Q: What does r2SCAN+SOC give for a cadmium substitutional on indium (CdIn) in In3Ru2Sc3 (P-62m) (1 in 9)?
A: The ΔE_sub is 0.4 eV.

Q: What does r2SCAN give for a lithium substitutional on palladium (LiPd) (site 1 of 3) in ZnPd4Sr2P3 (C222) (1 in 12)?
A: The ΔE_sub is -0.3 eV.

Q: What does BEEF-vdW give for a hafnium monoboride(001) slab (Cmcm) (11.2 Å film)?
A: The work function Φ is 3.5 eV.

Q: What does HSE06 give for a FeCr4Nb5(110) slab (P4/mmm) (8.6 Å film)?
A: The D(E) averaged from about 0.2 eV below to about 0.2 eV above EF is 0.602 states/eV per atom, the spin polarization ratio near the Fermi energy is -27.96 % and the largest atomic spin magnetic moment is 3.376 Bohr magnetons.

Task: estimate the PET-MAD-S 1.6 (machine-learned potential) result for thorium monoselenide (Pm-3m).
Answer: heat of formation -1.6 eV per atom

Q: What does HSE06 give for the (110) surface of Pt3Ni7 (Pmm2) (6.3 Å film) (remark: doubtful: the cells may be in different spin or electronic states, so their differences needn't come from the stated change)?
A: The work function Φ is 4.6 eV.

Task: estimate the r2SCAN result for PdAg3Ca3Sr (Pmm2).
Answer: mean interatomic distance between silver and its 14 nearest neighbouring atoms 3.423 angstrom

Q: What does MACE-MPA-0 (machine-learned potential) give for a K-on-Rb substitution in RbICl (P-1) (site fraction 1/10)?
A: The ΔE_sub is 0.0 eV.

Q: What does r2SCAN+rVV10 give for neutral arsenic on the sulfur site (AsS) (site 4 of 4) in seligmannite PbCuAsS3 (24-atom cell)?
A: The calculated largest energy gap near the Fermi level is 0.933 eV and the calculated energy gap between occupied and unoccupied states is 0.000 eV.
When undoped PbCuAsS3 (orthorhombic, Pmn21) is measured, the band gap is 1.31 eV.

Task: estimate the r2SCAN result for Sn2GeSiO8 (P2/m).
Answer: static k value 13

Task: estimate the HSE06 result for a palladium substitutional on platinum (PdPt) (9-fold site) in AlPtHf (P-62c) (1 in 12).
Answer: D(E) averaged from about 0.4 eV below to about 0.4 eV above EF 0.286 states/eV per atom

Q: What does r2SCAN+D3(BJ) give for Ge substituting for P (site 2 of 2) in GaAl6P4As3 (Imm2) (1 in 8)?
A: The ΔE_sub is 2.6 eV.

Task: estimate the PBEsol result for a neutral Ga vacancy (next to 6 Ga, 4 Pt and 4 Ru) in Ru2PtGa3 (P4/mmm) (24-atom cell).
Answer: D(E) averaged from about 0.4 eV below to about 0.4 eV above EF 0.665 states/eV per atom

Q: What does PBEsol give for an InCo2Y(001) slab (Pmma) (7.1 Å film)?
A: The net spin moment is 0.6 μ_B/atom.

Task: estimate the PBEsol result for neutral phosphorus on the indium site (PIn) (site 1 of 2) in ordered In0.5Ga0.5P (P-4m2) (32-atom cell, from the pure elements) (remark: doubtful: the cell, or its vacuum, may be too small for this result).
Answer: defect formation enthalpy ΔHf 2.0 eV

Q: What does r2SCAN give for Ir6Rh6Ti3Al (Fmm2)?
A: The average volume per atom is 14 Å³/atom.